Zr2BS MAX phase, (10-11) facet | r2SCAN | E_surf: 1.92 J m-2
BeCdPo2 (space group I-42d, tetragonal) | r2SCAN+rVV10 | shear modulus: 20 GPa | Young's modulus: 52 GPa
MnP-type ZrTe (space group Pnma, orthorhombic), (101) facet | RPBE | RPBE ΔE_ads(*N): -1.73 eV
KBa7In4Nb4O24 (space group P-43m, cubic) | r2SCAN | bulk modulus B: 154 GPa
(NH4)2Cd(NH3)2(C2O4)Cl2 (space group P-1, triclinic) | DD-RSH-CAM with spin-orbit coupling | theoretical VBM–CBM gap: 7.63 eV
RbInO2 (space group Pbca, orthorhombic) | r2SCAN | atomic volume: 19.4 Å³ per atom
Co31Pt9Cu6Ge2 (space group P3m1, trigonal) | r2SCAN | atomic volume: 11.9 Å³ per atom
GaAl3P4 (space group Pmn21) | r2SCAN+rVV10 | atomic volume: 20.3 Å³ per atom